DFT results

Q: What does r²SCAN+rVV10 give for SbTe2Se6 (P-31m)?
A: The bulk modulus is 31 GPa.

Task: estimate the r2SCAN result for Sr2ScSbO6 (P21/c).
Answer: bulk modulus 159 GPa

Task: estimate the r2SCAN result for YRe2SiC (C2/m).
Answer: bulk modulus 215 GPa

Task: estimate the r²SCAN+rVV10 result for Ti2Sn3 (Cmce).
Answer: bulk modulus 99 GPa

Q: What does r2SCAN give for Zr2AsSe (R3m)?
A: The bulk modulus is 118 GPa.

Q: What does r²SCAN+rVV10 give for Li2CdI4 (Pnma)?
A: The bulk modulus is 18 GPa.

Task: estimate the r2SCAN result for NaErF4 (I41/amd).
Answer: bulk modulus 83 GPa

Task: estimate the r2SCAN result for Ca2Ni4In3 (Cmce).
Answer: bulk modulus 84 GPa

Task: estimate the r²SCAN+rVV10 result for ZnMnAl4S8 (P-4).
Answer: bulk modulus 50 GPa

Q: What does r2SCAN give for Bi2Sn2Te5 (P-3m1)?
A: The bulk modulus is 24 GPa.

Q: What does r2SCAN give for CsTlPb (Cm)?
A: The bulk modulus is 13 GPa.

Task: estimate the r2SCAN result for Li2Ca2Sn3 (Cmcm).
Answer: bulk modulus 36 GPa

Task: estimate the r2SCAN result for CuGaCl4 (P-42c).
Answer: bulk modulus 14 GPa

Q: What does r2SCAN give for Sr2ZnO3 (C2/c)?
A: The bulk modulus is 91 GPa.

Q: What does r²SCAN+rVV10 give for AsTe3 (R-3m)?
A: The bulk modulus is 62 GPa.

Task: estimate the r2SCAN result for Ta2Ni3Si (P6_3/mmc).
Answer: bulk modulus 240 GPa

Q: What does r2SCAN give for ordered HgGeAs0.5P1.5 (C2)?
A: The bulk modulus is 71 GPa.

Q: What does r²SCAN+rVV10 give for BaPb2Bi2 (R-3m)?
A: The bulk modulus is 32 GPa.

Task: estimate the r2SCAN result for BiCo2O6 (P-31m).
Answer: bulk modulus 127 GPa